Calculated properties

zinc(II) oxide (ZnO); DFT-r2SCAN; electron–phonon contribution to dE_g/dT near 300 K (r2SCAN phonons, no thermal expansion) -0.381 meV/K
magnesium tetraboride (MgB₄) [No. 62]; DFT-r2SCAN; electron–phonon contribution to dE_g/dT near 300 K (r2SCAN phonons, no thermal expansion) -0.157 meV/K
vaterite-type yttrium orthoborate [No. 15]; DFT-r2SCAN; electron–phonon contribution to dE_g/dT near 300 K (r2SCAN phonons, no thermal expansion) -0.701 meV/K
CuLuO₂ [No. 166]; DFT-r2SCAN; electron–phonon contribution to dE_g/dT near 300 K (r2SCAN phonons, no thermal expansion) -0.797 meV/K
MgSm₂SiO₆ [No. 14]; DFT-r2SCAN (remark: 4f levels left out); electron–phonon contribution to dE_g/dT near 300 K (r2SCAN phonons, no thermal expansion) -0.748 meV/K
TaAg₃Te₃Se [No. 160]; DFT-r2SCAN; electron–phonon contribution to dE_g/dT near 300 K (r2SCAN phonons, no thermal expansion) -0.297 meV/K